formula; space group; system; functional; remark; energy referenced to the solution from a parallel initial spin alignment [meV per Co atom]
L12 AlCo3; -; 120° spin structure; PBEsol; doubtful; 44.58
CoIr3; Imm2; up-up-down spin configuration; r2SCAN; doubtful; 132.9
Ir2CoPt; P4mm; spins up-down-up-down; LDA; doubtful; 67.53